RPBE//rev-vdW-DF2 gives CH$_{3}$CH(ads) → CH$_{3}$C(ads) + H(ads) on the Rh(111) surface an activation barrier from the adsorbed reactant of 0.02 eV.
r2SCAN + T-matrix and Boltzmann transport predicts that Sb on In's site in bixbyite In2O3 in Ia-3 (S6-symmetric In site, charge +2, no free-carrier scattering) (remark: this method missed its lab check on dopants that give free carriers; the defect's scattering is probably a little low) has a threshold defect concentration (lowering the lattice thermal conductivity at 300 K by 10%) of 2.6e+20 cm⁻³.
B2GP-PLYP-D3(BJ)//ωB97X-D3(BJ) predicts that the gas-phase dissociation TiO(OH)2 → TiO(OH) + OH (remark: not checked against measurements) has a bond dissociation energy at 0 K of 5.41 eV.
HSE06 ΔSCF on r2SCAN geometries predicts that a Zn atom (neighbours O at 1.88, 1.89 and 1.90 Å; nearest metal Ga at 2.91 Å; 2.22 Å from the defect) at an O vacancy (charge +2; the missing O was bonded to 2 In and 2 Zn; nearest metals Zn at 2.2 Å, Zn at 2.4 Å, In at 2.5 Å, In at 2.7 Å and Ga at 2.9 Å) in amorphous indium gallium zinc oxide with an atomic ratio of In:Ga:Zn = 2:1:1 (remark: not checked against measurements; a learned potential made the glass; includes a lasting rearrangement of the glass; without the cell's charged background, about 0.2 eV higher per unit of positive charge) has a core-level Zn 2p binding-energy shift (relative to its element's mean in the defect-free film) of 0.53 eV.